1. manganese(II) nitride [R-3c], (0001) surface, 6.8 Å thin film: PET-OMat-S (machine-learned potential) specific surface energy 1.3 J/m^2
2. hexagonal beryllium nitride, (10-10) surface, 4.9 Å thin film: SCAN+rVV10 (remark: doubtful: it includes the strain energy of another functional's geometry) specific surface energy 1.9 J/m^2
3. MgO5Zn4 [Immm], (010) surface, 8.5 Å thin film: PBEsol specific surface energy 0.8 J/m^2
4. YbZnPb [P63mc], (10-10) surface, 12.2 Å film: GAM (remark: doubtful: it includes the strain energy of another functional's geometry) specific surface energy 0.6 J/m^2
5. AuCuPt4 [P4/mmm], (101) surface, 10.7 Å thin film: EAM (force field) specific surface energy 2.2 J/m^2
6. Pt3RhSb8 [R-3], (0001) surface, 3.7 Å thin film: PET-OMat-S (machine-learned potential) specific surface energy 0.5 J/m^2
7. Ga3Hf3Zn [C2/m], (001) surface, 12.3 Å thin film: PET-OMat-S (machine-learned potential) specific surface energy 1.8 J/m^2
8. VW [Fd-3m], (110) surface, 8.7 Å film: MACE-MPA-0 (machine-learned potential) specific surface energy 3.0 J/m^2
9. MgSc2Zn [P4mm], (110) surface, 11.1 Å thin film: HSEsol (remark: doubtful: it includes the strain energy of another functional's geometry) specific surface energy 1.1 J/m^2
10. AlGe2InSr [P3m1], (11-20) surface, 6.5 Å thin film: PET-MAD-S 1.6 (machine-learned potential) specific surface energy 0.8 J/m^2
11. Pt7Sn3 [C2/m], (110) surface, 7.6 Å thin film: HSE06 (remark: doubtful: it includes the strain energy of another functional's geometry) specific surface energy 1.5 J/m^2
12. Mn3Pt [Pm-3m], (111) surface, 6.2 Å film: CHGNet 0.3.0 (machine-learned potential) specific surface energy 1.3 J/m^2
13. Ca2Cu2Sn [C2/c], (010) surface, 5.6 Å film: r2SCAN specific surface energy 0.8 J/m^2
14. UO3 [P212121], (100) surface, 7.8 Å film: PBEsol specific surface energy 0.6 J/m^2
15. Ti5AuIn4 [P4/mmm], (110) surface, 8.3 Å film: HSE06 (remark: doubtful: it includes the strain energy of another functional's geometry) specific surface energy 1.5 J/m^2
16. aluminum niobate [P2_12_12], (010) surface, 9.9 Å thin film: PBEsol specific surface energy 1.3 J/m^2
17. AgCo5Ti4 [P4/mmm], (110) surface, 8.4 Å thin film: r2SCAN specific surface energy 2.0 J/m^2
18. Bi3S6Sc [P2_1/m], (001) surface, 11.0 Å thin film: r2SCAN (remark: doubtful: it includes the strain energy of another functional's geometry) specific surface energy 0.3 J/m^2
19. CoW2 [I4/mcm], (101) surface, 11.1 Å thin film: PBEsol specific surface energy 3.8 J/m^2
20. Hg3Te5Zn2 [Imm2], (100) surface, 8.9 Å thin film: r2SCAN specific surface energy 0.2 J/m^2
21. CrGeO4 [I4_1md], (110) surface, 8.8 Å thin film: PBEsol specific surface energy 1.1 J/m^2
22. AlAsSZn [R3m], (11-20) surface, 9.8 Å thin film: PBEsol specific surface energy 0.6 J/m^2
23. Pb3SeSn2Te4 [Imm2], (010) surface, 12.6 Å thin film: HSE06 specific surface energy 0.1 J/m^2
24. Ir5MgW4 [P4/mmm], (110) surface, 3.9 Å thin film: r2SCAN specific surface energy 3.2 J/m^2
25. AuAlS2 [P2/c], (010) surface, 3.5 Å film: PET-MAD-S 1.6 (machine-learned potential) specific surface energy 0.1 J/m^2
26. Ga2MoTi3 [P4/mmm], (110) surface, 11.3 Å thin film: HSEsol (remark: doubtful: it includes the strain energy of another functional's geometry) specific surface energy 2.2 J/m^2
27. Al2GeMgO6 [C2/c], (110) surface, 12.5 Å thin film: LDA (remark: doubtful: it includes the strain energy of another functional's geometry) specific surface energy 1.1 J/m^2
28. Ge4Se2SnTe3 [R3m], (11-20) surface, 8.3 Å thin film: HSE12 (remark: doubtful: it includes the strain energy of another functional's geometry) specific surface energy 0.2 J/m^2
29. cobalt ditelluride [C2/m], (110) surface, 10.0 Å thin film: SevenNet-0 (machine-learned potential) specific surface energy 0.6 J/m^2
30. In2Pd4Ti3 [P-3m1], (10-10) surface, 15.4 Å thin film: r2SCAN specific surface energy 1.6 J/m^2
31. BaGePd2 [P6_3/mmc], (11-20) surface, 6.6 Å thin film: r2SCAN specific surface energy 0.9 J/m^2
32. alpha-sodium alanate, (101) surface, 13.5 Å thin film: r2SCAN specific surface energy 0.2 J/m^2